With r2SCAN meta-GGA, we obtain for 8H-ZnS [P63mc] an a-axis length of 3.810 angstrom and a lattice parameter c of 24.91 angstrom. In the lab, it shows a = 3.82, c = 24.96 Å (8H).